First-principles data

w-BN in P63mc, -4.5% uniaxial strain along [11-20]
functional: DD-r2SCANH
calculated band gap: 6.92 eV
observed: unstrained BN (hexagonal, P63/mmc): band gap 5.95 eV

ordered In0.25Al0.75P0.5As0.5 in Cmm2
functional: HSE06
energy of formation: -0.58 eV/atom

Pb2Sn2SeTe3 in R3m, -1% biaxial strain in the (0001) plane
functional: HLE16
calculated band gap: 1.00 eV

In2YNaCl6 in R3
functional: PBEsol
energy of formation: -1.64 eV/atom

In4NSb3 in Amm2
functional: HSE12+SOC
density of states within about 0.2 eV of the Fermi level: 0.158 states/eV per atom

GaPdCaBa in R3m
functional: WC
remark: doubtful
mean Fermi velocity: 3.019 10⁵ m/s

Ag2PtY3 in P4/mmm
functional: r²SCAN
volume: 22.9 Å³/atom

NiCo2RuSi8 in P4/mmm, +3% biaxial strain in the (001) plane, other dimensions held
functional: LDA
density of states within about 0.4 eV of the Fermi level: 0.417 states/eV per atom

Al7Pt in P2/m
functional: MACE-MPA-0 (machine-learned potential)
shear modulus (Hill average): 26.90 GPa
Young's modulus (Hill average): 73.91 GPa
Poisson's ratio (Hill average): 0.373
longitudinal speed of sound in a polycrystal: 5.139 km/s
transverse speed of sound in a polycrystal: 2.309 km/s
elastic Debye temperature: 309.1 K

Zn6CdS7 in R3m, +1.8% shear strain between [11-20] and [0001]
functional: HSE06
lowest optical phonon at the zone centre (negative if imaginary): 32.38 cm⁻¹

BaCaGa4O8 in Imm2
functional: HSE06
calculated smallest direct gap: 4.931 eV

strontium aluminum tantalate (Sr2AlTaO6) in I4/m
functional: HSE06
energy of formation: -3.18 eV/atom